Pt3Pd6TlCd2 (space group C2/m)
functional: HSE06
electronic density of states near the Fermi level (within about 0.4 eV): 0.509 states/eV per atom

ZrBaN₂O₈ (space group No. 164)
functional: SevenNet-l3i5 (machine-learned potential)
elastic constant C44: 49.47 GPa
isotropic Poisson ratio (VRH): 0.276
longitudinal sound speed in the polycrystalline material: 6.313 km s⁻¹
aggregate shear-wave velocity V_S: 3.514 km s⁻¹
Debye temperature derived from elastic moduli: 487.3 K